First-principles data

At the r2SCAN+rVV10 level, Sc5PTe5 (space group No. 12) shows a volume of 25.7 Å³ per atom.